{"formula": "amorphous InGaZnO4 (cooled at 270 K/ps)", "case": "O atom (bonded to 1 In, 1 Ga and 2 Zn; 2.48 Å from the defect) at interstitial H (charge -1; as a hydroxyl; nearest metals Zn at 2.4 Å, Zn at 2.5 Å, Ga at 2.5 Å, Zn at 2.9 Å and Zn at 3.1 Å)", "xc": "r2SCAN", "remark": "not checked against measurements; a learned potential made the glass; metals trap two of the electrons, and in HSE06 such forms are almost never as stable as charge +1; without the cell's charged background, about 0.2 eV higher per unit of positive charge; with the core hole its sign may differ", "initial-state O 1s core-level binding energy shift relative to the O average in the defect-free film [eV]": 0.15, "initial-state O 1s core-level binding energy shift relative to the same atom in the defect-free structure [eV]": 0.10}